At the HSE06 level, Na2LiSc3S6 (space group P2/m) shows a theoretical largest energy gap near the Fermi level of 0.968 eV and a theoretical occupied-unoccupied gap of 0.968 eV.

At the LDA level, a neutral Al-on-As antisite in zinc-blende AlAs (space group F-43m) (54-atom cell) (remark: doubtful) shows a theoretical largest energy gap near the Fermi level of 0.484 eV. Experimentally, undoped AlAs (F-43m) has a band gap of 2.16 eV (298 K).

According to PBE, the Oᵢ⁰ defect in rock-salt PbSe (32-atom supercell) has a theoretical largest energy gap near the Fermi level of 0.394 eV and a theoretical occupied-unoccupied gap of 0.394 eV. Measurements on undoped PbSe (halite, Fm-3m) find a band gap of 0.26 eV (298 K).

According to LDA+U, triclinic CuMnO₂ (space group P1̄, no. 2) has a theoretical largest energy gap near the Fermi level of 1.185 eV and a theoretical occupied-unoccupied gap of 1.185 eV.